Computed values

When a-Si$_{0.53}$Sr$_{0.39}$Ti$_{0.08}$O$_{1.61}$ is calculated with hybrid DFT (HSE06) (remark: a learned potential made the glass), the theoretical E$_g$ (with band tails) is 4.826 eV.
When a-Si$_{0.44}$La$_{0.37}$Ti$_{0.1}$Al$_{0.09}$O$_{1.77}$ is calculated with hybrid DFT (HSE06) (remark: a learned potential made the glass), the theoretical E$_g$ (with band tails) is 4.966 eV.
We ran hybrid DFT (HSE06) on a-SiTaScO$_x$N$_y$ (Si:Ta:Sc = 86:9:5, O:N = 80:20) (remark: a learned potential made the glass) and found that its theoretical E$_g$ (with band tails) is 4.101 eV.
When a-Al$_{0.44}$Si$_{0.32}$Sc$_{0.24}$O$_{1.66}$ is calculated with hybrid DFT (HSE06) (remark: a learned potential made the glass), the theoretical E$_g$ (with band tails) is 5.594 eV.
We ran hybrid DFT (HSE06) on amorphous Sr51Si49 oxynitride with 24% N (remark: a learned potential made the glass) and found that its theoretical E$_g$ (with band tails) is 3.933 eV.
When a-SiAlTiO$_x$N$_y$ (Si:Al:Ti = 49:45:6, O:N = 64:36) is calculated with hybrid DFT (HSE06) (remark: a learned potential made the glass), the theoretical E$_g$ (with band tails) is 3.686 eV.
We ran hybrid DFT (HSE06) on a-Si$_{0.45}$Y$_{0.26}$Mg$_{0.2}$Ti$_{0.09}$O$_{1.67}$ (remark: a learned potential made the glass) and found that its theoretical E$_g$ (with band tails) is 4.773 eV.
We ran hybrid DFT (HSE06) on amorphous Ta2O5-doped SiO2 (2.6 mol% Ta2O5) (remark: a learned potential made the glass) and found that its theoretical E$_g$ (with band tails) is 6.127 eV.